First-principles data

CoNiIr (Imm2) / r²SCAN / d ln μ/d ln V of the magnetic moment μ 1.54 / bulk modulus (K) 240 GPa
ScLa4 (No. 139) / r²SCAN / d ln μ/d ln V of the magnetic moment μ 1.45 / bulk modulus (K) 26.2 GPa
GaFeLa (No. 12) / r²SCAN / d ln μ/d ln V of the magnetic moment μ 0.99 / bulk modulus (K) 52.9 GPa
CaLa3Ga2 (Pmc21) / r²SCAN / d ln μ/d ln V of the magnetic moment μ 8.18 / bulk modulus (K) 37.6 GPa